Task: estimate the r2SCAN+SOC result for Ca substituting for Mg (4-fold site) in Mg9Si5 [P63/m] (1 in 18) (remark: doubtful: it includes the strain energy of another functional's geometry).
Answer: energy of substitution -0.59 eV

Task: estimate the PET-OMat-S+D3(BJ) (machine-learned potential) result for Lu substituting for Sb in tetradymite-type Sb2SeTe2 [R-3m] (1 in 14).
Answer: energy of substitution -3.16 eV

Q: What does PET-OMat-S (machine-learned potential) give for Ru substituting for In (next to 4 P) in In3Al3P5Sb [Pm] (1 in 6)?
A: The energy of substitution is 1.70 eV.

Task: estimate the rev-vdW-DF2 result for substitutional Pt on the Pd site in Cs₂PbPdCl₆ [#225] (1 in 4) (remark: doubtful: it includes the strain energy of another functional's geometry).
Answer: energy of substitution 0.82 eV

Q: What does DFT-HSE06 give for substitutional Br on the O site (site 4 of 5) in Sr₂Ta₂O₇ [#63] (1 in 28) (remark: doubtful: the cell isn't fully relaxed)?
A: The energy of substitution is 4.51 eV.

Task: estimate the BEEF-vdW result for substitutional Hf on the In site in CsCl-type PdIn (1 in 16).
Answer: energy of substitution -0.61 eV

Q: What does DFT-r2SCAN give for substitutional Zn on the Ni site in NiAl₃ [#47] (1 in 8) (remark: doubtful)?
A: The energy of substitution is 1.24 eV.

Q: What does DFT (LDA) give for substitutional Ga on the Ag site in wurtz-stannite Ag₂CdGeS₄ (1 in 8) (remark: doubtful: it includes the strain energy of another functional's geometry)?
A: The energy of substitution is 0.30 eV.

Q: What does DFT-HSE06 give for substitutional Ni on the Rh site in RhTe₆I₃ [#167] (1 in 4) (remark: doubtful: it includes the strain energy of another functional's geometry)?
A: The energy of substitution is 1.61 eV.

Task: estimate the DFT (LDA) result for substitutional Al on the Ga site in La₃Ni₄Ga₂ [#12] (1 in 6) (remark: doubtful: it includes the strain energy of another functional's geometry).
Answer: energy of substitution 0.17 eV

Task: estimate the DFT-PBEsol result for substitutional Br on the P site in CdSiP₂ chalcopyrite (1 in 16).
Answer: energy of substitution 1.32 eV

Task: estimate the DFT-r2SCAN result for substitutional In on the Ni site in NiWO₄ [#13] (1 in 4) (remark: not the ground state).
Answer: energy of substitution -0.20 eV